- chlorine at the asymmetric Σ75 (3 -4 0)/(2 -11 10) grain boundary with 52.2° misorientation in body-centered cubic molybdenum, lowest arrangement found, 5.37 solute atoms per nm²: r2SCAN (remark: the solute changed the boundary's structure; a lower structure may exist) nearest-neighbor Cl-Mo distance (shortest) 2.38 Å, mean Bader charge on solute Cl -0.65 e, average volume of the Voronoi polyhedra around the Cl solute atoms 21.9 Å3